Computed values

clean TiN(100) versus amorphous SiO2 with a surface OH density of 4.1 per nm², initial uptake of tricarbonyl(trimethylenemethane)ruthenium after the inhibitor 1,2,4-triazole (100 Pa; a layer with a one-molecule gap in each cell wherever it stays), precursor pressure of 10 Pa by transition-state theory on optB88-vdW//r2SCAN+rVV10 (no better than guessing on published processes) (remark: r2SCAN+rVV10 missed its lab check on sticking probabilities; first steps on ideal surfaces, not a film's selectivity; one patch of a glass that a learned potential made; the limits are for a further step that takes 1 s or no time; the reference surface relaxed to a lower form; the slab has a lower form; this approach missed its lab check on selectivity; uptake on TiN(100) may be too low) → lower limit of log10 of the uptake rate on TiN(100) over that on SiO2 at 250 °C -6.9, upper limit of log10 of the uptake rate on TiN(100) over that on SiO2 at 250 °C -4.6
monoclinic arsenic triselenide (P21/c), Hf_As center, 4e position, CN = 3 (Se), average neighbour distance 2.42 Å by r2SCAN+rVV10 → nearest-neighbour Hf–Se distance, charge state +1 2.52 angstrom, off-centre displacement of the Hf atom at charge +1 0.57 angstrom, nearest-neighbour Hf–Se distance, charge state 0 2.59 angstrom, off-centre displacement of the Hf atom at charge 0 0.72 angstrom, nearest-neighbour Hf–Se distance, charge state -2 2.49 angstrom, off-centre displacement of the Hf atom at charge -2 0.82 angstrom
SiMe3(OEt) adsorbed on Si(100)-(2×1), with one Cl on each dimer atom, coverage 0.85 per nm², intact by RPBE-D3//r2SCAN+rVV10 (remark: not checked against measurements) → adsorption energy, defined as E(adsorbate/surface) − E(surface) − E(free adsorbate) -0.38 eV
pyridine adsorbed on bare RuO2(110), coverage 0.85 × 10¹⁴ cm⁻², molecular state by rev-vdW-DF2 → shortest bond from adsorbate N to surface Ru 2.13 angstrom
4H-silicon carbide, B_C center, C(k) site, total magnetization 1 μ_B (q = 0) and 0 μ_B (q = -1) by HISS → offset ΔQ of the potential energy curve minima for charge states 0 and -1 0.83 amu^½ Å, maximum displacement of any atom between the q = 0 and q = -1 geometries 0.08 angstrom
a-InGaZnO (In:Ga:Zn = 1:1:2), O atom (bonded to 1 In, 1 Ga and 1 Zn; 1.62 Å from the defect) at interstitial H (charge -1; as a hydroxyl; nearest metals Zn at 2.3 Å, Zn at 2.3 Å, Ga at 2.5 Å, Ga at 2.8 Å and In at 3.0 Å) by HSE06 on r2SCAN geometries (remark: such values missed their lab check; a learned potential made the glass; metals trap two of the electrons, and in HSE06 such forms are almost never as stable as charge +1) → electric quadrupole coupling constant C_Q of the O-17 nucleus 4.85 MHz
cyclo[CH(O)CH2CH2CHCHCH2CH2CH] adsorbed on Ir(111) by optB88-vdW//rev-vdW-DF2 (remark: the same calculation in rev-vdW-DF2 missed its lab check; some starts fell apart, so it may be short-lived) → ΔE_form with H2O, CH4 and H2 gases as the energy reference 6.83 eV
S segregated at the Σ3 (112)[1-10] symmetric tilt grain boundary in fcc Cu, Γ = 1/0.63 atoms/nm² by DFT-PBEsol (remark: the same calculation in r2SCAN missed its lab check) → impurity segregation energy from substitutional solution in bulk copper, energetically most favourable site (negative if bound) -0.41 eV
Ag (Fm-3m), free-standing 3.08 nm thick (111) film, 13 atomic layers by PBEsol on rescaled r2SCAN geometries (remark: this method missed its lab check on elements' work functions) → work function 4.63 eV
OH-terminated amorphous Ta2O5 (4.7 OH nm⁻²), reaction Hf(NMe2)4 → HfC8H24N4(H2)* (in which the surface's O-H bond parts, with what it took from the surface in brackets; Hf(NMe2)4 = tetrakis(dimethylamido)hafnium) at a full inhibitor layer of trimethoxy(propyl)silane (bound by Si(nPr)(OMe)3 + H* → SiC5H13O2* + CH4O; 1.6 per nm²), 10 Pa gas pressure, 1.27 nm² cell by transition-state theory on optB88-vdW//r2SCAN+rVV10 (remark: not checked against measurements; from a constrained structure, not a true saddle; one patch of a glass that a learned potential made; the slab has a lower form; the top may be a constrained point on the way into the layer; with estimated vibrations) → lg(k/s⁻¹) for the reaction starting from the adsorbed state, 250 °C -2.7
Hf0.5Zr0.5O2:Zn (Pca2₁, 9.38% cation-site substitution, 4.69% of O sites vacant for charge balance), cell and ions relaxed to zero stress, single Zr15Hf14Zn3O61 SQS cell by HSE06 on r2SCAN+rVV10 geometries (remark: not checked against measurements) → calculated Eg (counting any defect levels) 5.0 eV
an SnS-type monolayer of SnS, at -4% biaxial strain, in a form with no polar shift, on the polar form's lattice by DFT (LDA) (remark: not checked against measurements; it has no polar well) → total energy with respect to the polar structure 0.00 meV per 4-atom cell
gaseous AsHPh, name: hydrido(phenyl)arsenic by binary-encounter-Bethe (BEB) theory on Hartree-Fock orbitals with an ωB97M-V threshold (remark: not checked against measurements) → total electron ionization cross section at 50 eV 15.8 Å², total electron ionization cross section at 70 eV 16.5 Å², total electron ionization cross section at 100 eV 15.8 Å², total electron ionization cross section at 200 eV 12.3 Å², total electron ionization cross section at 500 eV 7.08 Å², total electron ionization cross section at 1000 eV 4.26 Å²
m-ZrO2(-111) hydroxylated with 4.5 bridging OH nm⁻², tetrakis(dimethylamido)hafnium adsorbed, 10 Pa gas pressure, 1.33 nm² cell by transition-state theory on r2SCAN+rVV10 (remark: not checked against measurements; includes a rearrangement of the surface) → log10 of the equilibrium fractional coverage by the intact molecule at 250 °C, ignoring reactions 0.0
*HCOOH → *COOH + *H on CO*-precovered Rh(111), 9.9 CO* nm⁻², A = 1.01 nm² by optB88-vdW//rev-vdW-DF2 (remark: the same calculation in rev-vdW-DF2 missed its lab check on clean surfaces' barriers; the clean surface's value is doubtful) → transition-state energy relative to that on the clean surface, both referenced to the gas phase 0.61 eV
polar orthorhombic (Pca21) ZrO2 with Al on 3.12% of the cation sites and Ta on 3.12% of the cation sites, stress-free, one quasi-random Zr30AlTaO64 cell by DFT-r2SCAN (remark: not checked against measurements) → Hill bulk modulus, BH 194 GPa, G_VRH 101 GPa
nickel disilicide, densely packed, square-faceted A step on the (111) facet, cubic fluorite, unreconstructed, terrace termination: full Si-Ni-Si layer, step height: one layer, vicinal plane: (113), terrace width: 5.5 Å, edge: second lowest in PBEsol energy at midpoint μ, least coordinated edge atom: Si (CN 5), Si excess over bulk and terraces: 1 per period, reported atom: Si (CN 7 within 2.80 Å) by DFT-PBEsol → atomic shift from the bulk-truncated position perpendicular to the vicinal plane (positive toward the vacuum) 0.03 angstrom, average bond length change relative to bulk -0.9 %
Sc2O3 in the amorphous state, one H2O molecule, most stable site in a single supercell, center 1.94 Å from the nearest unperturbed host atom, shortest guest–host distance d(H–O) = 1.26 Å by r2SCAN on r2SCAN+rVV10 geometries (remark: not checked against measurements; a learned potential made the glass; bonds of the glass change; for the intact gas, which may also react with the glass) → energy of solution from the gas phase (negative if energetically favourable) 0.74 eV
amorphous InGaZnO4 generated with a cooling rate of 3 K/ps, Ga atom (bonded to 4 O; 3.85 Å from the defect) at an O vacancy (charge +2; the missing O was bonded to 2 Ga and 1 Zn; nearest metals Ga at 1.9 Å, Ga at 2.0 Å, Zn at 2.7 Å, Zn at 2.8 Å and Zn at 3.2 Å) by LAK on r2SCAN geometries (remark: such values missed their lab check; a learned potential made the glass) → ⁷¹Ga quadrupolar coupling constant C_Q -17.2 MHz
neutral complex [Ge(OH)4] in water, tetrahedral geometry, singlet state by ωB97M-V/SMD//B3LYP-D4 with no outer waters → Wiberg index for the germanium–hydroxide bond 0.78
gas-phase dissociative ionization e⁻ + In(SiMe3)Cl2 → In(SiMe3)Cl + Cl⁺ + 2 e⁻ by PBE0-D3(BJ)//ωB97X-D3(BJ) (remark: not checked against measurements) → Eth (thermochemical, 0 K) 16.87 eV
H2O2 adsorbed on a free monolayer of MoS2, with one top S in 16 missing, coverage 0.72 per nm², intact by rev-vdW-DF2//r2SCAN+rVV10 (remark: not checked against measurements; at best metastable, as a reacted form is lower in r2SCAN+rVV10) → adsorption energy, defined as E(adsorbate/surface) − E(surface) − E(free adsorbate) -0.25 eV
hafnium-doped R3m InGaZnO4 with a dopant concentration of 1.4×10²¹ cm⁻³ (11.1% of the indium sites), Ga/Zn layer-ordered crystal, periodic neutral dopants on Cs sites, pristine r2SCAN cell, no SOC by HSE06 on r2SCAN geometries (remark: not checked against measurements; another form is close in energy, and other methods may prefer it) → ratio of free-electron concentration to dopant concentration 1
monoclinic HfO2 (P21/c), Tc on Hf's site, net spin 2 μB at charge -1 and 1 μB at charge -2 by DFT-r2SCAN (remark: the host also self-traps holes; such values missed their lab check) → luminescence band width at 0 K for capture of a hole by the defect with charge -2 0.49 eV